{"formula": "ordered Ga2Te1.5Se1.5", "sg": "P1", "case": "(100) surface", "xc": "r2SCAN+rVV10", "remark": "may be polar", "surface energy [J/m²]": 0.56}
{"formula": "B2O3", "sg": "Aea2", "case": "(010) surface", "xc": "r2SCAN meta-GGA", "surface energy [J/m²]": 0.54, "measured": "B2O3 (phase not stated): mean surface energy 0.096 J/m² (solid)"}
{"formula": "C5H8ON2F4", "sg": "C2/c", "case": "(111) surface", "xc": "r2SCAN+rVV10", "surface energy [J/m²]": 0.13}
{"formula": "Sc2Si2Se", "sg": "P-6m2", "case": "(20-23) surface", "xc": "r2SCAN meta-GGA", "surface energy [J/m²]": 0.79}
{"formula": "beryllium molybdate", "sg": "F-43m", "case": "(213) surface", "xc": "r2SCAN meta-GGA", "surface energy [J/m²]": 0.44}
{"formula": "L12 Al3Mg", "case": "(111) surface", "xc": "r2SCAN meta-GGA", "surface energy [J/m²]": 0.85}
{"formula": "Mo3LuLiO8", "sg": "P6_3mc", "case": "(10-10) surface", "xc": "r2SCAN+U", "surface energy [J/m²]": 1.62}
{"formula": "ThInY2N2", "sg": "P6_3/mmc", "case": "(0001) surface", "xc": "DFT (PBEsol)", "surface energy [J/m²]": 1.39}
{"formula": "Cs5SiBiAs2", "sg": "P21/m", "case": "(100) surface", "xc": "r2SCAN meta-GGA", "surface energy [J/m²]": 0.10}
{"formula": "Ag2ZnSiTe4", "sg": "I-4", "case": "(001) surface", "xc": "r2SCAN meta-GGA", "remark": "may be polar", "surface energy [J/m²]": 0.42}
{"formula": "CuPrRaS3", "sg": "Cmcm", "case": "(131) surface", "xc": "r2SCAN+rVV10", "surface energy [J/m²]": 0.76}
{"formula": "RbAgSe2", "sg": "P4/mbm", "case": "(201) surface", "xc": "r2SCAN+rVV10", "surface energy [J/m²]": 0.31}
{"formula": "Na4EuC3N6", "sg": "Im-3m", "case": "(411) surface", "xc": "r2SCAN meta-GGA", "remark": "may be polar", "surface energy [J/m²]": 0.68}
{"formula": "sodium metavanadate", "sg": "R3c", "case": "(01-12) surface", "xc": "r2SCAN meta-GGA", "surface energy [J/m²]": 0.56}
{"formula": "thallium(I) phosphate", "sg": "P6_3", "case": "(11-20) surface", "xc": "r2SCAN meta-GGA", "surface energy [J/m²]": 0.19}
{"formula": "Zr4Au2B", "sg": "Fd-3m", "case": "(110) surface", "xc": "DFT (PBEsol)", "surface energy [J/m²]": 1.96}
{"formula": "Ir2P", "sg": "Fm-3m", "case": "(111) surface", "xc": "DFT (PBEsol)", "surface energy [J/m²]": 2.20}
{"formula": "HfSr2Se4", "sg": "Pbam", "case": "(201) surface", "xc": "r2SCAN+rVV10", "surface energy [J/m²]": 0.52}
{"formula": "α-tantalum oxyphosphate", "case": "(001) surface", "xc": "r2SCAN meta-GGA", "surface energy [J/m²]": 0.62}
{"formula": "scandium niobate", "sg": "Pnc2", "case": "(001) surface", "xc": "r2SCAN meta-GGA", "surface energy [J/m²]": 1.03}
{"formula": "Sn2PbPoTe2", "sg": "P3m1", "case": "(01-12) surface", "xc": "r2SCAN+rVV10", "surface energy [J/m²]": 0.33}
{"formula": "ZnGeAs2", "sg": "P-42c", "case": "(211) surface", "xc": "r2SCAN+rVV10", "surface energy [J/m²]": 0.90}
{"formula": "barium gallate", "sg": "Pna2_1", "case": "(100) surface", "xc": "r2SCAN meta-GGA", "remark": "perhaps lowered by a distortion", "surface energy [J/m²]": 1.07}
{"formula": "SnCo2Hf2Te", "sg": "P-4m2", "case": "(101) surface, spin polarisation off", "xc": "r2SCAN+rVV10", "remark": "may be polar", "surface energy [J/m²]": 2.04}
{"formula": "AlNi4Si3", "sg": "R3", "case": "(10-11) surface, spin polarisation off", "xc": "r2SCAN meta-GGA", "surface energy [J/m²]": 1.28}
{"formula": "ThRu4Sb2As10", "sg": "C2/m", "case": "(100) surface", "xc": "r2SCAN meta-GGA", "remark": "may be polar", "surface energy [J/m²]": 1.09}
{"formula": "CuTaCOF6", "sg": "P213", "case": "(201) surface", "xc": "r2SCAN+U+rVV10", "remark": "perhaps lowered by a distortion", "surface energy [J/m²]": 0.15}
{"formula": "Sn6InZn7K3Sb10", "sg": "R3c", "case": "(11-20) surface, another cut of the same face", "xc": "r2SCAN meta-GGA", "remark": "perhaps lowered by a distortion", "surface energy [J/m²]": 0.40}
{"formula": "Mg2AlSbN4", "sg": "Pmn21", "case": "(230) surface", "xc": "r2SCAN meta-GGA", "surface energy [J/m²]": 1.60}
{"formula": "CuCaLiSiS4", "sg": "P3_1", "case": "(01-11) surface", "xc": "r2SCAN meta-GGA", "surface energy [J/m²]": 0.46}
{"formula": "YCoC", "sg": "Pmmm", "case": "(102) surface", "xc": "r2SCAN meta-GGA", "surface energy [J/m²]": 2.04}
{"formula": "calcium orthoborate", "sg": "Pnnm", "case": "(103) surface", "xc": "r2SCAN meta-GGA", "surface energy [J/m²]": 0.84}